α-cristobalite SiO₂(101) with a single-silanol surface concentration of 4.9 × 10¹⁴ cm⁻², reaction Ga-O-H* + SiCl4 → Ga-O-SiCl3* + HCl (next cycle's ligand exchange; following O-H* + GaMe3 → O-GaMe2* + CH4 and then O-GaMe2* + H2O → O-GaMe(OH)* + CH4 and then O-GaMe(OH)* + H2O → O-Ga(OH)2* + CH4; the grafted Ga is bonded to one O and one OH of the surface), 1.63 nm² cell by r2SCAN+rVV10 (remark: the starting surface has a lower form) => reaction-induced change in the cell's outward surface dipole, with any gaseous byproduct removed, relative to the surface before the step -0.21 e Å
amorphous Al₂O₃ sandwiched between Mo(110) electrodes with 6.2 additional O atoms/nm², added N atom (bonded to 1 Al at 1.85 Å and 3 Mo at 1.97 to 2.04 Å; 1.0 Å outside the electrode's outer plane) at N on O's site (1.0 Å outside the electrode's outer plane) in a stack by PBEsol ΔSCF on r2SCAN geometries (remark: atoms' shifts narrowly missed their lab check; one small model of the interface; the stack has a lower, rebuilt form; includes a wider rearrangement of the stack; atoms move off their sites; the oxide's binding energies are probably too high) => N 1s BE (vs. E_F, calibrated to one measured line) 396.67 eV
gas-phase ligand exchange Ni(acac)2 + Si2H6 → NiH(acac) + CH3C(O)CHC(CH3)OSiH2SiH3, acac: acetylacetonate by r2SCAN-D4//ωB97X-D3(BJ) (remark: not checked against measurements; a ground state's spin is unsure) => enthalpy of reaction at 298 K 146.3 kJ mol⁻¹
Si-doped Σ19(331)[1-10] symmetric tilt GB of fcc Al, one solute atom per 0.87 nm² by RPBE (remark: only its sign in r2SCAN was checked against measurements) => Rice-Wang change in work of separation per solute atom, solute left in its as-cleaved position (negative if embrittling) 0.02 eV
amorphous InGaZnO_x (In/Ga/Zn molar ratio 10/1/1), O atom (neighbours Zn at 2.12 Å (which has 5 O), In at 2.13 Å (6 O), In at 2.14 Å (6 O), In at 2.26 Å (4 O); 3.0 Å from the defect) at an O vacancy holding one H (charge -1; as H on metal; the missing O was bonded to 4 In; nearest metals In at 2.0 Å, In at 2.4 Å, Zn at 2.6 Å, In at 2.8 Å and In at 2.8 Å) by DFT (r2SCAN) (remark: such values missed their lab check; a learned potential made the glass; it may ionize in a larger cell; metals trap two of the electrons, and in HSE06 such forms are almost never as stable as charge +1; includes a lasting rearrangement of the glass) => ¹⁷O quadrupole coupling C_Q (eQV_zz/h) 2.63 MHz, electric-field-gradient (EFG) asymmetry η 0.75
decomposition of adsorbed SiIN(C(CH₃)(NCH(CH₃)₂))(CH(CH₃)₂) to adsorbed SiN(C(CH₃)(NCH(CH₃)₂))(CH(CH₃)₂) and an adsorbed iodine atom on the Co/Si-terminated (110) surface of CoSi₂ by rev-vdW-DF2 (remark: this method missed its lab check; the barrier may be too low, as DFT didn't follow the whole path) => activation energy (E_a) relative to the adsorbed reactant state 0.23 eV
GaAs, Ga antisite on the As site complexed with a vacancy on the As sublattice, charge +2, spin 1/2, about Cs symmetry, nucleus: Ga with 1 Ga at 2.45 Å and 3 As at 2.47 to 2.50 Å, 2.45 Å from the atom with the most spin by r2SCAN on HSE06 geometries (remark: probably depends on the cell's size; the isotropic part lacks core polarization; in a test radical the isotropic part was over 25% off the all-electron value) => isotropic hf interaction constant a of ⁶⁹Ga -28.9 MHz, Ga-69 dipolar hyperfine constant A_dip (A∥ = A_iso + 2A_dip) 0.39 MHz
initially bare tetragonal SrTiO3(001), SrO-ended, after replacing 9.9 O per nm² by S, reaction O(surface) + H2S(g) → S(surface) + H2O(g), 1.21 nm² cell by HSE06//r2SCAN+rVV10 (remark: not checked against measurements; the slab may be too thin; this coverage is unstable against its neighbours, or a lower structure was missed) => average ΔE of reaction over the coverage range from zero to the present coverage 0.08 eV, average ΔE of reaction over the coverage range from 7.4 per nm² to the present coverage 1.26 eV
a shorted capacitor of wurtzite AlN (0001) between O-ended RuO2(101) electrodes, 8 cation planes thick, rutile RuO2 strained to fit the film, single domain, polarized from bottom to top, with one N moved from the film's outermost layer into the electrode at the bottom interface, one per 50 Å², neutral cell, planes counted from the interface that the polarization points away from by r2SCAN+rVV10 (remark: not checked against measurements; an electrode reconstructed; the vacancy moved or changed its form; the defect may be spread over several sites) => layer-resolved defect-induced band shift vs. E_F (cation layer 7) 0.07 eV, layer-resolved defect-induced band shift vs. E_F (cation layer 8) 0.02 eV
rhombohedral LaAlO₃ (R-3c, No. 167), Cr dopant on an Al site, in its lowest form at each charge by hybrid DFT (HSE06) (remark: rough, as the host's stress is far from linear; the supercell may bias an open shell's anisotropy; not checked against measurements) => formation energy shift per percent of tensile biaxial (001) strain, q = +1, at E_F = E_V -38 meV/%, rate of change of the formation energy with uniaxial-stress tensile strain along [100], q = +1, Fermi energy at the valence band edge, lowest value over orientations -13 meV/%, strain coefficient of the formation energy (tension positive) for uniaxial loading along [100] with free lateral relaxation, most positive over orientations, charge +1, Fermi level at E_V -1 meV/%
the aqueous cleavage of the Si-N bond of Si(OH)2F-NHSiH3 (a cluster model of silicon nitride) by HO2⁻ (keeping its O-O bond), 3 further explicit waters, etchant at 1 mol/L, associative path by DLPNO-CCSD(T)/CBS//B3LYP-D4 plus ωB97M-V/SMD solvation (remark: this method missed its lab check; ωB97M-V's Si-N barriers are far below those from measured etch rates) => effective activation Gibbs energy at 25 °C (maximum rise above the lowest preceding minimum, reactants included) 41.9 kJ mol⁻¹, log10 of the Eyring rate constant per bond (s⁻¹) at 25 °C and 1 M etchant 5.5
ZnInGaO₄ (R3m, No. 160), Pb dopant on a Ga site, ordered model, charge +1, no free-carrier scattering, 1e20 defects/cm³, 300 K, relaxation-time approximation by HSE06 (partly with r2SCAN force constants) + T-matrix and Boltzmann transport (remark: the same calculation in r2SCAN missed its lab check on dopants that give free carriers; the defect's scattering is probably a little low; the real, disordered material conducts heat much less well) => vibrational frequency below which modes carry 50% of the phonon heat flux 1.4 THz, phonon mean free path at 50% cumulative thermal conductivity 200 nm
interstitial O₂ in amorphous In-Zn-O (In:Zn = 1:2), at a site beside a void where it rests at charge 0 as a triplet O2 molecule, with O bonded to Zn at 2.44 Å, and O bonded to Zn at 2.21 Å, Zn at 2.38 Å, Fermi level at the conduction band minimum, against O2 gas by DFT (r2SCAN) (remark: a learned potential made the glass; not checked against measurements, and a related check on crystals missed; without dispersion; one site in one model) => formation energy of the defect in the -1 charge state 0.30 eV
4H-SiC (P63mc), interstitial Cr, 4H polytype, charge +1, 1 unpaired electron, no free-carrier scattering, 1e20 defects/cm³, averaged over directions by HSE06 (partly with r2SCAN force constants) + T-matrix and Boltzmann transport (remark: the same calculation in r2SCAN missed its lab check on dopants that give free carriers; the defect's scattering is probably a little low; leaves out scattering by the defect's spin or reorientation) => lattice thermal conductivity κ_L at 300 K for a boundary mean free path of 20 nm 25.0 W/mK, lattice thermal conductivity κ_L at 300 K for a boundary mean free path of 100 nm 55.8 W/mK, lattice thermal conductivity κ_L at 300 K for a boundary mean free path of 1000 nm 115 W/mK
a single Ti adatom on Ir(110) by transition-state theory on RPBE with PBEsol's prefactor (remark: the same calculation in r2SCAN+rVV10 missed its lab check on barriers; the prefactor is assumed, and may be tenfold off) => surface exchange rate per path for the adatom at 25 °C 0.22 s⁻¹, surface exchange rate per path for the adatom at 100 °C 89 s⁻¹, surface exchange rate per path for the adatom at 250 °C 84000 s⁻¹, surface exchange rate per path for the adatom at 400 °C 3.8e+06 s⁻¹
amorphous oxide of In and Ga in the atomic ratio 2:1, O atom (bonded to 2 In and 1 Ga; 2.87 Å from the defect) (the lower in shift of 2 such) at interstitial H (charge -1; as H on metal; nearest metals Ga at 1.6 Å, In at 2.1 Å, In at 2.6 Å, In at 3.2 Å and In at 3.5 Å) by DFT (r2SCAN) (remark: not checked against measurements; a learned potential made the glass; usually not the lowest form at this charge; without the cell's charged background, about 0.2 eV higher per unit of positive charge; with the core hole its sign may differ) => O 1s XPS binding energy shift (initial-state approximation) referenced to the mean of all O sites in the defect-free film -0.40 eV, ΔE_B(O 1s, initial state) with respect to the same site in the defect-free cell -0.04 eV
Al3Sc (Pm-3m), randomly placed Hf atoms on Sc sites, 12.0 per 100 lattice sites, or 48% of the Sc sites, atoms at rest, averaged over directions by r2SCAN + Kubo-Greenwood on PBEsol geometries (remark: the extrapolation to zero broadening is over 20% unsure) => electrical resistivity in the T → 0 limit 8.4 μΩ-cm, ρ_res/c (c = defect concentration) 0.70 μΩ cm per % of sites
RhAl (Pm-3m, No. 221), K diffusion via vacancies, on Rh's site, paired with a vacancy of Rh by PBEsol on r2SCAN geometries (remark: the same calculation in r2SCAN missed its lab check; may not be converged with the cell's size; an upper bound) => activation energy for diffusion with a frozen-in vacancy concentration 3.09 eV
short-circuited Ni(001)/Hf₀.₅Zr₀.₅O₂(100)/Ni(001) capacitor with a tetragonal (P42/nmc) film, 8 cation planes thick, ordered alloy, clamped to the polar phase's lattice, pseudocubic indices, fourfold axis in the plane along the polar phase's long axis, fcc Ni strained to fit the film, abrupt single-domain model by LDA on r2SCAN+rVV10 geometries (remark: not checked against measurements) => relative energy (same capacitor with a polar film = 0) 77 meV per formula unit, energy relative to the polar capacitor attributable to the two interfaces plus the field 0.19 J/m2
substitutional C on the Si site near the interface of nitrided SiO₂ on 4H-SiC(11-20), 2.3 Å into the 4H-SiC from interface 1, at a site bonded to 3 C + 1 N by HISS (remark: one site in one model; shallow levels aren't counted) => most stable defect charge state at the valence-band edge of 4H-SiC 1 e, stable charge state at the CBM of 4H-SiC 0.00 e
vapor-phase conversion of TiBr₄ and In(CH₃)₃ into Ti(CH₃)Br₃ and In(CH₃)₂Br by exchange of ligands by PW6B95-D3(BJ)//ωB97X-D3(BJ) (remark: not checked against measurements; part of the path wasn't followed, so the barrier may be higher) => ΔH‡ (298 K, singlet, vs. separated reactants) -3.3 kJ mol⁻¹
bare molybdenum (110) substrate, band of the antisymmetric Si-C stretch of CH3 bonded to Mo and Si (one mode per cell) at the reacting site before the step F* + SiMe3* → SiMe3F (earlier: SiMe3F dissociates at its bond to F), 1.1 nm² cell by rev-vdW-DF2 => average length of the stretching bonds 1.929 angstrom
HfO2 (Pca21), Ti on Hf's site next to interstitial O, charge -1, spin 1/2, about C1 symmetry, nucleus: O with 2 Hf at 2.02 to 2.10 Å and 1 Ti at 2.14 Å, 4.0 Å from the atom with the most spin by hybrid DFT (HSE06) (remark: this charge is never the stable one; the electron may be partly the host's own) => p-projected spin magnetization within the atom's PAW sphere 0.029 electrons
Ag interface diffusion at the Cu(111) ∥ Ti(0001) CSL interface, matched at 4:3 surface cells, rotated by 30°, Ti strained by -0.6% and -0.6% by DFT (r2SCAN) (remark: this method missed its lab check; an idealized interface; may depend on the cell's width) => activation energy in the easiest direction minus the bulk value -0.41 eV, minimum Q_gb plus segregation energy, relative to lattice diffusion -0.48 eV